DFT results

Compound & Case & Functional & Remark & Result \\
\hline
amorphous In-Ga oxide (In:Ga = 1:5) & O atom (neighbours Ga at 1.96 Å (which has 4 O), Ga at 1.97 Å (4 O), In at 2.18 Å (5 O), In at 2.38 Å (6 O); 2.25 Å from the defect) at an O vacancy (charge +2; the missing O was bonded to 1 In and 2 Ga; nearest metals Ga at 2.1 Å, In at 2.3 Å, Ga at 3.1 Å, Ga at 3.5 Å and In at 3.6 Å) & LAK ΔSCF on r2SCAN geometries & not checked against measurements; a learned potential made the glass; without the cell's charged background, about 0.2 eV higher per unit of positive charge & O 1s chemical shift in binding energy, referenced to the average of all O sites in the defect-free film 1.10 eV \\
wurtzite GaN with Zn on 16.7% of the cation sites and Zr on 16.7% of the cation sites & (0001) film at -2% biaxial strain, one quasi-random Ga32Zn8Zr8N48 cell, uniform polarization reversal through the layered hexagonal structure & DFT (LDA) & not checked against measurements & ferroelectric switching barrier 457.6 meV per formula unit; ΔE between final and initial polarization states, E_final − E_initial, with dopants kept on their original sites -4.4 meV per formula unit; ferroelectric polarization Ps along c, half of the total reversal 2P_s 133.7 μC cm⁻² \\